Simulation summary

β-trisilicon tetranitride, C atom occupying a N lattice site (C(N)), charge 0, spin 1/2, on the N site with 3 Si at a mean 1.73 Å, about C3h symmetry, nucleus: N with 3 Si at 1.73 to 1.74 Å, 2.88 Å from the atom with the most spin, mean of 6 alike | r2SCAN on HSE06 geometries (remark: in a test radical the isotropic part was over 25% off the all-electron value) | isotropic ¹⁴N hyperfine coupling a 2.39 MHz | axial ¹⁴N hyperfine coupling b (A∥ = a + 2b) 0.88 MHz
wurtzite gallium mononitride, N self-interstitial (Nᵢ), charge +2, spin 1/2, about C1 symmetry, nucleus: N with 4 Ga at 1.88 to 1.96 Å, 3.69 Å from the atom with the most spin | DD-PBE0 on HSE06 geometries | isotropic ¹⁴N hyperfine coupling a 5.38 MHz | axial ¹⁴N hyperfine coupling b (A∥ = a + 2b) 1.46 MHz | quadrupole coupling eQVzz/h of ¹⁴N 0.59 MHz | net spin on the atom (in its Voronoi cell) 0.026 electrons
wurtzite aluminium nitride, nitrogen–aluminum divacancy (V(N)–V(Al)), charge +1, spin 1/2, about C1 symmetry, nucleus: N with 4 Al at 1.88 to 1.90 Å, 2.91 Å from the atom with the most spin, the higher in isotropic coupling's size of 2 such | HSE06 | isotropic ¹⁴N hyperfine coupling a 3.67 MHz | axial ¹⁴N hyperfine coupling b (A∥ = a + 2b) 1.88 MHz | quadrupole coupling eQVzz/h of ¹⁴N 0.08 MHz | net spin on the atom (in its Voronoi cell) 0.032 electrons | net s spin on the atom (in its PAW sphere) 0.002 electrons | net p spin on the atom (in its PAW sphere) 0.023 electrons